Simulation summary

With r²SCAN+U, we obtain for FeO5S in C2/c a bulk modulus divided by modulus of rigidity of 1.61, a longitudinal speed of sound of 5.70 km/s, a speed of sound (transverse waves) of 3.32 km/s, an average speed of sound of 3.69 km/s, a Debye temperature of 484 K and a κph,min of 1.3 W m⁻¹ K⁻¹.
With r²SCAN, we obtain for MoW6Ta3 in P21/m a Bader volume averaged over Ta sites of 14.4 Å^3, a Bader volume averaged over W sites of 17.6 Å^3 and a Bader volume averaged over Mo sites of 15.2 Å^3.
With r²SCAN+rVV10, we obtain for IrAg3I2Cl6 in C2/m a volume-normalized absorption cross section of a small nanosphere in water (400–700 nm) of 8.6 μm²/μm³ and a volume-normalized absorption cross section of a small nanosphere in water (700–1350 nm) of 13 μm²/μm³.
Calculations on Zn9Au2La3 in Immm with r²SCAN yield a number of electrons in occupied 5d states per La atom of 3.0, a centroid of the occupied La 5d PDOS (EF = 0) of -2.24 eV, a number of electrons in occupied 4f states per La atom of 0.2, a centroid of the occupied La 4f PDOS (EF = 0) of -1.60 eV, a number of electrons in occupied 5d states per Au atom of 9.7 and a centroid of the occupied Au 5d PDOS (EF = 0) of -4.88 eV.
Calculations on Ca2GeP2 in Cmc21 with r²SCAN yield a ΔHf of -0.9 eV/atom.
Calculations on Na4Ga3Si3O12Br in P-43n with r²SCAN yield a me* (DOS) of 0.47 mₑ, an effective density of states for electrons at T = 300 K of 8e+18 cm^-3, an energy of the next conduction band above the lowest one of 1.76 eV, an effective hole mass of 32 mₑ, a hole density-of-states effective mass of 22 mₑ and an effective DOS Nv (T = 300 K) of 2.6e+21 cm^-3.
Calculations on Sn4Rh2EuCa in Amm2 with r²SCAN yield a calcium 3d density of states at the Fermi energy per eV per calcium atom of 0.25, a europium 5d density of states at the Fermi energy per eV per europium atom of 0.38, a europium 4f density of states at the Fermi energy per eV per europium atom of 0.83, a rhodium 4d density of states at the Fermi energy per eV per rhodium atom of 0.40, a tin 5s density of states at the Fermi energy per eV per tin atom of 0.056 and a tin 5p density of states at the Fermi energy per eV per tin atom of 0.28.
With r²SCAN, we obtain for Pb2RbCsF6 in Amm2 a ΔHf of -2.7 eV/atom.
Calculations on InZn2Rh3 in P4/mmm with r²SCAN yield a ΔHf of -0.5 eV/atom.
With r²SCAN, we obtain for Nb3Ti3B4 in Amm2 an inverse volume compressibility of 212 GPa.
With r²SCAN+U, we obtain for Ga2CoF9 in C2/m a Bader volume averaged over Co sites of 7.1 Å^3, a Bader volume averaged over Ga sites of 6.3 Å^3 and a Bader volume averaged over F sites of 14.6 Å^3.
With r²SCAN+rVV10, we obtain for Al2CaBa2Sb4 in C2/m a me* (DOS) of 0.50 mₑ, an effective density of states for electrons at T = 300 K of 8.7e+18 cm^-3, an energy of the next conduction band above the lowest one of 0.49 eV, an effective hole mass of 0.56 mₑ, a hole density-of-states effective mass of 1.3 mₑ and an effective DOS Nv (T = 300 K) of 3.8e+19 cm^-3.
Calculations on La7Os4C9 in C2/m with r²SCAN yield a Bader volume averaged over La sites of 21.8 Å^3, a Bader volume averaged over Os sites of 23.8 Å^3 and a Bader volume averaged over C sites of 13.1 Å^3.
With r²SCAN+U, we obtain for Cu3Sc2Se6O18 in P21/c an energy above the hull (EAH) of 0.0 meV atom⁻¹ and a density ρ of 4.18 g/cc.
With r²SCAN, we obtain for GdScGe2O7 in C2 a 46 component of the elastic stiffness tensor in Voigt notation of 30.4 GPa.
Calculations on RuNiLi4O6 in C2 with HSE yield a calculated minimum vertical gap between the valence and conduction bands of 2.56 eV.